Simulation summary

[DFT (PBE)] Cs2NaFeCl6 double perovskite (space group Fm-3m): volumetric mass density = 3.17 g/cc, energy relative to competing phases = 30 meV atom⁻¹, E_coh = 3.14 eV atom⁻¹
[r²SCAN+U] Cs2Ba2V3F12 (space group R-3m): volumetric mass density = 4.86 g/cc, energy relative to competing phases = 85 meV atom⁻¹
[DFT (r2SCAN)] Ca3NpN4 (space group I4/mmm): volumetric mass density = 5.90 g/cc, E_coh = 5.14 eV atom⁻¹
[DFT (r2SCAN)] lanthanum triiodide (LaI3) (space group P63/m): volumetric mass density = 5.25 g/cc, energy relative to competing phases = 17 meV atom⁻¹, E_coh = 3.69 eV atom⁻¹; vs measured: LaI3 (Cmcm): density = 5.63 g/cm³, cohesive energy = 3.67 eV per atom (heats of formation)
[r²SCAN+rVV10] vacancy-ordered double perovskite potassium hexachlorotitanate(IV): volumetric mass density = 2.48 g/cc, energy relative to competing phases = -80 meV atom⁻¹, E_coh = 3.78 eV atom⁻¹; vs measured: density = 2.4 g/cm³ (298 K)
[DFT (r2SCAN)] LaAuAs2 (space group P21/m): volumetric mass density = 8.86 g/cc, energy relative to competing phases = 9 meV atom⁻¹, E_coh = 4.20 eV atom⁻¹, density of states at the Fermi energy = 0.13 per eV per atom
[DFT (PBEsol)] Li5Mg24 (space group I-43m): volumetric mass density = 1.55 g/cc, density of states at the Fermi energy = 0.40 per eV per atom
[DFT (r2SCAN)] Zr2ReCo3 (space group P63/mmc): volumetric mass density = 10.21 g/cc, E_coh = 5.76 eV atom⁻¹, density of states at the Fermi energy = 0.847 per eV per atom
[DFT (r2SCAN)] chalcopyrite lithium aluminum ditelluride: volumetric mass density = 3.98 g/cc, energy relative to competing phases = -57 meV atom⁻¹, E_coh = 3.28 eV atom⁻¹
[DFT (r2SCAN)] Nb4N3H2 (space group P-3m1): volumetric mass density = 7.90 g/cc, energy relative to competing phases = 80 meV atom⁻¹, E_coh = 5.87 eV atom⁻¹, density of states at the Fermi energy = 0.34 per eV per atom
[DFT (r2SCAN)] La2Cd7Sn2Bi9 (space group Cm), NM calculation: volumetric mass density = 7.72 g/cc, E_coh = 2.30 eV atom⁻¹, density of states at the Fermi energy = 0.395 per eV per atom
[r²SCAN+U] Tl4Cr8O25 (space group P1): volumetric mass density = 4.63 g/cc, energy relative to competing phases = 33 meV atom⁻¹
[DFT (PBE)] CsTaO3 (space group C2/m): volumetric mass density = 6.56 g/cc, E_coh = 6.24 eV atom⁻¹
[r²SCAN+U] KCo3O4 (space group Pmn21): volumetric mass density = 4.35 g/cc
[DFT (r2SCAN)] LuGaAl (space group P-6m2): volumetric mass density = 7.90 g/cc, energy relative to competing phases = 8 meV atom⁻¹, E_coh = 4.17 eV atom⁻¹, density of states at the Fermi energy = 0.32 per eV per atom
[DFT (r2SCAN)] NaVAs (space group P4/nmm): volumetric mass density = 4.27 g/cc, E_coh = 3.45 eV atom⁻¹, density of states at the Fermi energy = 0.019 per eV per atom